Calculated properties

formula & system & method & remark & NQCC C_Q for ¹⁷O [MHz] \\
\hline
non-crystalline In–Ga–Zn oxide with [In]:[Ga]:[Zn] = 4:1:1 & O atom (bonded to 1 In, 1 Ga and 1 Zn; 3.58 Å from the defect) at an O vacancy holding one H (charge +1; as H on metal; the missing O was bonded to 2 In, 1 Ga and 1 Zn; nearest metals Ga at 1.9 Å, In at 2.3 Å, Zn at 2.5 Å, In at 2.7 Å and In at 3.9 Å) & HSE06 on r2SCAN geometries & such values missed their lab check; a learned potential made the glass & 5.04 \\